La<sub>2</sub>CCl [R-3m] / phonons alone in PBEsol, at 300 K / mean free path of electrons at 300 K 6.0 nm
WRh3 [P63/mmc] / phonons alone in PBEsol, at 300 K / mean free path of electrons at 300 K 7.1 nm